Simulation summary

v2-sregTM gives a sheet of MoVSe2Te2 (Pm) (3 layers) a net spin moment of 0.13 μ_B/atom. r2SCAN predicts that a neutral Cl vacancy (6-fold site) in tetragonal RbCuCl$_3$ (I4/mmm, tetragonal) (40-atom simulation cell) has a cell spin magnetic moment of 1 μ_B and a largest atomic spin magnetic moment of 0.410 μ_B. GAM predicts that a Sb-for-Te substitution (next to 3 Pb and 3 Sn) in triclinic MgPb$_3$Sn$_2$Te$_6$ (P$\bar{1}$, triclinic) (on 1 of 18 sublattice sites) (remark: doubtful: it includes the strain energy of another functional's geometry) has a substitution energy of 1.18 eV. PBEsol predicts that the (100) surface of Ba2TaS2Se2 (I4/mmm) (11.9 Å film) has an E$_{surf}$ of 0.57 J/m^2. SOGGA gives the (11-20) surface of Ga4NP2Sb (P3m1) (5.7 Å film) an EA of 4.32 eV. HSE12s predicts that rhombohedral NbMo$_6$(10$\bar{1}$0) (R$\bar{3}$, rhombohedral) (3.4 Å slab) (remark: doubtful: it includes the strain energy of another functional's geometry) has an E$_{surf}$ of 3.37 J/m^2. PBEsol+DMFT predicts that rhombohedral FeCoNi$_3$(11$\bar{2}$0) (R3m, rhombohedral) (4.9 Å slab) has a computed band gap of 0.00 eV. HSE06 gives tetragonal Cs$_3$CdCl$_5$ (I4/mcm, tetragonal) a computed width of the largest electronic gap close to E$_F$ of 4.939 eV and a computed energy separation between the highest filled and lowest empty states of 4.939 eV. HSE06 gives a neutral Sc vacancy in tetragonal Y$_2$ScGa$_2$ (P4/mbm, tetragonal) (30-atom host supercell, chemical potentials taken from the elemental phases) (remark: doubtful: it includes the strain energy of another functional's geometry) a formation energy of 2.43 eV. r2SCAN gives rhombohedral MgPb$_3$S$_2$Se$_2$(10$\bar{1}$0) (R$\bar{3}$m, rhombohedral) (4.7 Å slab) an E$_{surf}$ of 0.23 J/m^2. mBEEF predicts that rhombohedral Ti$_4$C$_3$Bi(11$\bar{2}$0) (R$\bar{3}$m, rhombohedral) (6.3 Å slab) has an electron work function of 3.73 eV. PBEsol predicts that an Ag-for-Pt substitution (site 1 of 2) in monoclinic YRh$_2$Pt (C2/m, monoclinic) (on 1 of 9 sublattice sites) has a mean density of states in a window of roughly ±0.4 eV centred on E$_F$ of 0.676 states/eV per atom. LDA predicts that a Ga-for-B substitution in tetragonal W$_2$B (I4/mcm, tetragonal) (on 1 of 8 sublattice sites) has a substitution energy of 2.28 eV. PBEsol predicts that the (100) surface of SrCaHgP2 (Cmc21) (8.5 Å film) has an IP of 3.98 eV. HSE06 gives rhombohedral CuAl$_4$(10$\bar{1}$1) (R$\bar{3}$m, rhombohedral) (4.9 Å slab) (remark: doubtful) a mean density of states in a window of roughly ±0.2 eV centred on E$_F$ of 0.248 states/eV per atom. PBEsol gives Ta7In (Cmmm) a bulk modulus B$_0$ of 187 GPa. SevenNet-l3i5 (machine-learned potential) gives PdRh3Ni (Cm) a cell volume per atom of 14.0 Å^3/atom. vdW-DF2 gives a neutral Al vacancy in hexagonal Zr$_5$AlC$_2$ (P$\bar{6}$m2, hexagonal) (32-atom simulation cell) a mean density of states in a window of roughly ±0.4 eV centred on E$_F$ of 0.672 states/eV per atom. PET-OMAD-S (machine-learned potential) gives a neutral Zr vacancy in cubic ZrNbW$_4$ (F$\bar{4}$3m, cubic) (24-atom host supercell, chemical potentials taken from the elemental phases) a formation energy of 5.71 eV. HSE06 predicts that a Cl-for-O substitution in monoclinic K$_4$IrO$_4$ (C2/m, monoclinic) (on 1 of 16 sublattice sites) has a unit-cell parameter a of 9.293 Å, a unit-cell edge length b of 6.401 Å, a c of 6.253 Å, a mean shortest interatomic distance from the doping site of 2.522 Å and a relative change in volume per atom of 2.548 %. PBEsol predicts that a Li-for-Cu substitution in tetragonal LaCuZnGa$_2$ (I$\bar{4}$m2, tetragonal) (on 1 of 5 sublattice sites) has a mean density of states in a window of roughly ±0.4 eV centred on E$_F$ of 0.437 states/eV per atom. HSE06@PBE predicts that a neutral Se vacancy (site 7 of 8) in a sheet of ordered MoSe$_{1.6}$Te$_{0.4}$ (30-atom simulation cell) has an EA of 3.96 eV. r2SCAN+rVV10 gives neutral antisite Ti on the Mo sublattice (next to 6 Mo and 2 Ti) in orthorhombic TiMo$_3$ (Cmmm, orthorhombic) (36-atom simulation cell) (remark: doubtful: the average over energy may be far from the value at the Fermi level itself, and can even change the other way) a mean density of states in a window of roughly ±0.4 eV centred on E$_F$ of 0.842 states/eV per atom. HSE06 predicts that a F-for-B substitution in orthorhombic MoAlB$_4$ (Immm, orthorhombic) (on 1 of 16 sublattice sites) has a mean density of states in a window of roughly ±0.4 eV centred on E$_F$ of 0.184 states/eV per atom.